Computed values

* IrTa₄W₃ (No. 47): r2SCAN meta-GGA Drude plasma frequency 5.14 eV, vF,rms 5.63 ×10⁵ m/s, product of resistivity and mean free path 11.5 ×10⁻¹⁶ Ω m², min. plasma freq. 4.84 eV, largest principal plasma frequency 5.48 eV, ρλ product along the best axis 9.90 ×10⁻¹⁶ Ω m²
* KIrPtGe2 (I-4m2): r2SCAN meta-GGA Drude plasma frequency 3.01 eV, vF,rms 6.11 ×10⁵ m/s, product of resistivity and mean free path 34.2 ×10⁻¹⁶ Ω m², min. plasma freq. 1.69 eV, largest principal plasma frequency 3.49 eV, ρλ product along the best axis 26.5 ×10⁻¹⁶ Ω m²